Simulation summary

gaseous Mn(EtCp)(OH), name: (ethylcyclopentadienyl)(hydroxo)manganese by PBE0-D3(BJ)//ωB97X-D3(BJ) (remark: not checked against measurements) → vertical ionization energy 7.62 eV, adiabatic ionization energy 7.31 eV, vertical electron affinity 0.05 eV, adiabatic electron affinity 0.27 eV, anion vertical detachment energy 0.53 eV
amorphous InGaZnO4 with 6.9 OH groups/nm², surface Zn atom (bonded to 3 O, and to C of the adsorbate; 0.7 Å below the adsorbate-free surface's top heavy atom) beside intact adsorbed Pt(MeCp)Me3, surface coverage 0.86 nm⁻² by HSE06 ΔSCF on r2SCAN+rVV10 geometries (remark: its lab check passed, but had no case like this; one small patch, and a learned potential made the glass; the surface is metastable, as it has a lower form; partly dissociated, with a bond stretched by over 18%; a bond of the surface opens) → core-level Zn 2p3/2 binding-energy shift (relative to the substrate's own line) 0.55 eV
amorphous Ga-Zn-O with Ga:Zn = 1:5, Zn atom (with a share of the trapped electrons; neighbours O at 1.79, 1.83 and 2.50 Å; nearest metal Zn at 2.81 Å; 2.21 Å from the defect) at an O vacancy (charge 0; the missing O was bonded to 1 Ga and 2 Zn; nearest metals Ga at 1.5 Å, Zn at 1.5 Å, Zn at 2.2 Å, Zn at 3.2 Å and Zn at 3.6 Å) by DFT-r2SCAN (remark: such values missed their lab check; a learned potential made the glass) → quadrupole coupling C_Q of ⁶⁷Zn -56.9 MHz, field-gradient asymmetry η 0.03
amorphous In-Zn-O with In:Zn = 5:1, Zn atom (with a share of the trapped electrons; neighbours O at 1.94, 1.96 and 2.06 Å; nearest metal In at 2.65 Å; 4.12 Å from the defect) at interstitial H (charge -1; as a hydroxyl; nearest metals In at 2.5 Å, In at 2.6 Å, In at 2.6 Å, In at 2.8 Å and In at 2.9 Å) by LAK ΔSCF on r2SCAN geometries (remark: not checked against measurements; a learned potential made the glass; it may ionize in a larger cell; metals trap two of the electrons, and in HSE06 such forms are almost never as stable as charge +1; without the cell's charged background, about 0.2 eV higher per unit of positive charge) → core-level Zn 2p binding-energy shift (relative to its element's mean in the defect-free film) -0.21 eV
reaction N2H4* → 2 NH2* on Ru(10-15) precovered with 1.2 dmbd per nm², 1.69 nm² cell, dmbd: 2,3-dimethylbutadiene by harmonic transition-state theory on rev-vdW-DF2 (remark: this method missed its lab check on clean surfaces' barriers; any barrier to entering the layer is left out) → log10 of the reaction probability per collision from the gas (300 °C, if the layer doesn't block it) 0.0
Re (rhenium) (P6_3/mmc, #194), diffusion of interstitial O, in the direction of most rapid transport, [001] by RPBE + harmonic transition-state theory on rescaled r2SCAN geometries and vibrations (remark: the same calculation in r2SCAN missed its lab check on diffusivities; reaching this path from the most stable site may cost more) → log10 of the diffusivity in m²/s (100 °C) -20.7, log10 of the diffusivity in m²/s (400 °C) -14.3, log10 of the diffusivity in m²/s (800 °C) -11.3, activation energy of diffusion (Arrhenius slope at 400 °C) 1.06 eV, log10 of the diffusion prefactor D0 in m²/s (400 °C) -6.4
α-cristobalite SiO2(101) with 4.9 single silanols per nm², band of the antisymmetric C-H stretch of CH2 bonded to C and N (one mode per cell) at the reacting site after the step O-H* + SiMe3(NEt2) → O-SiMe2(NEt2)* + CH4, 1.6 nm² cell by r2SCAN+rVV10 (remark: the product may have lower forms) → mean length of the stretching bonds 1.094 Å, Cartesian force constant between the bond's two atoms (along the bond) 29.4 eV/Å²
β-phase Si3N4 (0001) surface with areal densities of 6.0 NH2/nm² and 6.0 NH/nm², band of the antisymmetric Mo-F stretch of F bonded to Mo (mixed with the torsion of NH2 bonded to Si; one mode per cell) at the reacting site after the step N-MoF5* + NH3 → N-MoF4(NH2)* + HF (earlier: MoF6 binds at N-H and loses F as HF; one surface proton had also moved), in-plane cell area of 1.5 nm² by DFT-PBEsol (remark: not checked against measurements; the product may have lower forms; less sure, as it couples to atoms that were held) → infrared intensity (per cell, field normal to the surface) 1.5 km/mol
reaction Rh(C2H4)2(acac)* → Rh(CH3C(O)CHC(CH2)O)(C2H4)2* + H* on Rh(111) precovered with 10.2 O per nm², 1.57 nm² cell, acac: acetylacetonate by harmonic transition-state theory on optB88-vdW//rev-vdW-DF2 (remark: the same calculation in rev-vdW-DF2 missed its lab check on clean surfaces' barriers; any barrier to entering the layer is left out; may be too fast, as any rise to the separated fragments isn't counted) → log10 of the reaction probability per collision from the gas (300 °C, if the layer doesn't block it) -1.5
H-precovered GaN(000-1), neutral B atom on Ga's site, three out of four top-layer atoms carry H, 1.05 nm² simulation cell by r2SCAN+rVV10 (remark: this method missed its lab check) → segregation energy from the sixth atomic layer to the second atomic layer (negative if favourable) -0.86 eV, segregation energy from the sixth atomic layer to the fourth atomic layer (negative if favourable) -0.07 eV
C2 adsorbed on Al/Co-terminated CoAl(110) precovered with 14.3 Al per nm², 0.91 nm² cell by rev-vdW-DF2 (remark: an adsorbed state may be short-lived) → net Bader charge on the adsorbate -1.96 e, work function change on adsorption 0.04 eV, highest harmonic wavenumber of the adsorbate 1772 cm-1
2H-MoSe2 (P63/mmc) substitutionally doped with vanadium to 6.7×10²⁰ cm⁻³ (4.17% of the molybdenum sites), non-SOC calculation, bulk layered phase, ordered array of charge-neutral dopants, undoped lattice constants from r2SCAN+rVV10 by LAK on r2SCAN+rVV10 geometries (remark: not checked against measurements) → Fermi level below the valence band edge (undoped host with as many holes in rigid bands) 0.292 eV, density of states at the Fermi level (undoped host with as many holes in rigid bands) 3.9e+21 per eV per cm³